First-principles data

Task: estimate the HSE result for tetragonal Ca2FeO2F2 in I4/mmm, No. 139 (remark: without LO-TO splitting).
Answer: highest zone-center phonon 586 cm-1

Q: What does SG4 give for Pt6ZnSb in Fm-3m (remark: without LO-TO splitting)?
A: The highest zone-center phonon is 201 cm-1.

Task: estimate the HSE result for tetragonal SrMgSn3 in I-4m2, No. 119 (remark: without LO-TO splitting).
Answer: highest zone-center phonon 188 cm-1

Task: estimate the GGA-PBEsol result for rhombohedral SrAu2Cd in R-3m, No. 166.
Answer: density of states within about 0.2 eV of the Fermi level 0.393 states/eV per atom, mean Fermi velocity 8.557 10⁵ m/s, shear modulus (Hill average) 22.84 GPa, Young's modulus (Hill average) 59.92 GPa, elastic constant C11 114.8 GPa and elastic constant C12 62.26 GPa

Q: What does GGA-PBEsol give for orthorhombic BaLaAgS3 in Cmcm, No. 63?
A: The lowest optical phonon at the zone centre (negative if imaginary) is 49.07 cm⁻¹, the mean electronic relative permittivity is 6.588 and the long-wavelength refractive index (mean over directions) is 2.567.

Task: estimate the SCAN+rVV10 result for N2SeS2O2 in C2/c (at 2 GPa).
Answer: calculated band gap 1.42 eV

Q: What does WC give for monoclinic InGaS2 in C2/c, No. 15 (remark: doubtful: it includes the strain energy of another functional's geometry)?
A: The formation energy is -0.54 eV/atom.

Q: What does GGA-PBEsol give for hexagonal Na3Ba3P2Sb in P-62m, No. 189?
A: The elastic Debye temperature is 252.7 K.